First-principles data

Pt3Pb3Bi4 in No. 83, (102) slab; r2SCAN (remark: perhaps lowered by a distortion); specific surface energy: 0.45 J m⁻²
Er2RhSi3 in Fmmm, (110) surface; r²SCAN+rVV10; specific surface energy: 1.65 J m⁻²
BiNbO5 in No. 9, (111) slab; r2SCAN (remark: may be polar); specific surface energy: 0.70 J m⁻²
Y5Ir4Ge10 in No. 127, (210) slab; r2SCAN; specific surface energy: 1.42 J m⁻²
BaTa2O6 in No. 225, (311) slab; r2SCAN; specific surface energy: 0.89 J m⁻²
HgCd3Ta4O14 in R-3m, (10-11) surface; r2SCAN; specific surface energy: 1.19 J m⁻²
Cu2SiSe3 in No. 9, (021) slab; r2SCAN (remark: may be polar); specific surface energy: 0.42 J m⁻²
NaLiMgSn2Se4 in R3m, (0001) surface; r²SCAN+rVV10 (remark: may be polar); specific surface energy: 0.42 J m⁻²
Sr5Bi3O in No. 140, (112) slab; r²SCAN+rVV10; specific surface energy: 0.67 J m⁻²
Ho3Pt2 in No. 127, (201) slab; r2SCAN; specific surface energy: 1.21 J m⁻²
LuNi in No. 62, (210) slab, nonmagnetic calculation; r2SCAN; specific surface energy: 1.37 J m⁻²
AgSbO3 in No. 167, (01-15) slab; r2SCAN; specific surface energy: 1.06 J m⁻²
Co5SiB2 in No. 140, (213) slab; r2SCAN; specific surface energy: 2.37 J m⁻²
PtSnGe2As4 in I-42m, (111) surface; r²SCAN+rVV10; specific surface energy: 0.56 J m⁻²
FeCoSb in No. 216, (111) slab; r2SCAN; specific surface energy: 1.47 J m⁻²
PtOsP8F24 in No. 160, (10-11) slab; r²SCAN+rVV10; specific surface energy: 0.12 J m⁻²
Rb8WMo8Sb6TeO48 in No. 1, (-111) slab; r2SCAN; specific surface energy: 0.58 J m⁻²
Ni3Ru2Al6 in No. 71, (112) slab, nonmagnetic calculation; r2SCAN; specific surface energy: 2.14 J m⁻²
Sr16Bi7PdPtSc7O48 in P1, (110) surface; r2SCAN (remark: may be polar); specific surface energy: 1.30 J m⁻²
Cs2HfO3 in No. 62, (010) slab; r²SCAN+rVV10; specific surface energy: 0.35 J m⁻²
Li4Ir7As6 in No. 229, (211) slab; r2SCAN; specific surface energy: 1.41 J m⁻²
LiYTe2 in No. 164, (10-13) slab; r2SCAN; specific surface energy: 0.38 J m⁻²
BaNd2PdO5 in No. 127, (201) slab; r²SCAN+rVV10; specific surface energy: 1.65 J m⁻²
Cs8TlPb8Br23 in Cm, (001) surface; r²SCAN+rVV10 (remark: perhaps lowered by a distortion); specific surface energy: 0.21 J m⁻²